Calculated properties

3C-SiC in F-43m, Mg on Si's site by DFT-HSE06 → shortest Mg–C separation, defect charge +1 2.13 Å, Δr(Mg) from the lattice site, q = +1 0.00 Å, shortest Mg–C separation, defect charge 0 2.04 Å, Δr(Mg) from the lattice site, q = 0 0.02 Å, shortest Mg–C separation, defect charge -1 2.06 Å, Δr(Mg) from the lattice site, q = -1 0.03 Å